We ran PET-OMAD-S (machine-learned potential) on the ordered Ge₀.₅Si₀.₅O₂(010) surface in P2₁/c (film 4.3 angstroms in thickness) and found that its surface energy γ is 1.09 J/m^2.
We ran PET-MAD-S 1.6 (machine-learned potential) on the (100) surface of MnP-type PtGe in Pnma (11.5 Å film) and found that its surface energy γ is 1.29 J/m^2.
When the HfWO₄(010) surface in Pmmm (film 10.3 angstroms in thickness) is calculated with PBE (remark: doubtful: it includes the strain energy of another functional's geometry), the surface energy γ is 1.13 J/m^2.
We ran PBEsol on the α-tin monosulfide(110) surface (film 9.5 angstroms in thickness) (remark: doubtful: it includes the strain energy of another functional's geometry) and found that its surface energy γ is 0.47 J/m^2.
We ran PBE on the (10-10) surface of In5GaP6 in P31m (12.5 Å film) and found that its surface energy γ is 0.54 J/m^2.
We ran SevenNet-0 (machine-learned potential) on the Co₃ZnSi₅(112̄0) surface in P3m1 (film 3.8 angstroms in thickness) and found that its surface energy γ is 1.21 J/m^2.
We ran LDA on the trigonal lithium niobate(112̄0) surface (film 5.2 angstroms in thickness) (remark: doubtful: it includes the strain energy of another functional's geometry) and found that its surface energy γ is 1.33 J/m^2.
When the Ti₈CN₃(100) surface in Cmmm (film 7.0 angstroms in thickness) is calculated with r2SCAN (remark: doubtful: it includes the strain energy of another functional's geometry), the surface energy γ is 2.58 J/m^2.
When the PbCl2-type calcium fluoride(010) surface (film 7.1 angstroms in thickness) is calculated with SevenNet-l3i5 (machine-learned potential), the surface energy γ is 0.50 J/m^2. Measurements on CaF2 (phase not stated) find a surface energy of 0.45 J/m² (78 K).
When the ordered HgS₀.₅Se₀.₅(112̄0) surface in P3m1 (film 8.5 angstroms in thickness) is calculated with PET-OMAD-S (machine-learned potential), the surface energy γ is 0.15 J/m^2.
We ran PBEsol on the anatase hafnia(100) surface in I4₁/amd (film 6.0 angstroms in thickness) and found that its surface energy γ is 1.17 J/m^2.
When a (110) slab of NbN (niobium nitride) in I4₁md (film 9.3 angstroms in thickness) is calculated with PBE, the surface energy γ is 2.71 J/m^2.
We ran PBE on the Sc₂CSe(112̄0) surface in R3̄m (film 3.5 angstroms in thickness) and found that its surface energy γ is 1.04 J/m^2.
When the ordered W₀.₅Mo₀.₅Si₂(100) surface in Cmmm (film 9.0 angstroms in thickness) is calculated with PET-OMat-S (machine-learned potential), the surface energy γ is 2.03 J/m^2.
When the fcc cobalt(110) surface (film 11.0 angstroms in thickness) is calculated with MEAM (force field), the surface energy γ is 2.25 J/m^2. Experiment gives Co (Fm-3m) a mean surface energy of 2.282 J/m² (high temperature, near melting point).
We ran EAM (force field) on the (100) surface of CoPt2Ni3 in C2/m (19.2 Å film) and found that its surface energy γ is 2.49 J/m^2.
When the indium antimonide-I(110) surface (film 7.0 angstroms in thickness) is calculated with r2SCAN (remark: doubtful: it includes the strain energy of another functional's geometry), the surface energy γ is 0.47 J/m^2.
We ran SevenNet-l3i5 (machine-learned potential) on the Ru₂CoCu(110) surface in Pmmm (film 4.2 angstroms in thickness) and found that its surface energy γ is 1.67 J/m^2.
We ran optB88-vdW on the (010) surface of HfMoAs4 in Cm (6.7 Å film) (remark: doubtful: it includes the strain energy of another functional's geometry) and found that its surface energy γ is 1.54 J/m^2.
We ran PET-OMAD-S (machine-learned potential) on the ordered Cd₀.₅Zn₀.₅Te(110) surface in I4̄2d (film 4.5 angstroms in thickness) and found that its surface energy γ is 0.25 J/m^2.
When the PtNiGeSi(100) surface in Pmn2₁ (film 7.1 angstroms in thickness) is calculated with SevenNet-0 (machine-learned potential), the surface energy γ is 0.97 J/m^2.
When the (010) surface of ZrTiC2 in Pmmn (6.8 Å film) is calculated with r2SCAN (remark: doubtful: it includes the strain energy of another functional's geometry), the surface energy γ is 1.62 J/m^2.
When the Au₄Ag(001) surface in Immm (film 14.7 angstroms in thickness) is calculated with PBE+D3(BJ) (remark: doubtful: it includes the strain energy of another functional's geometry), the surface energy γ is 1.49 J/m^2.
We ran PBE on the ullmannite nickel antimony sulfide(001) surface (film 6.0 angstroms in thickness) and found that its surface energy γ is 0.46 J/m^2.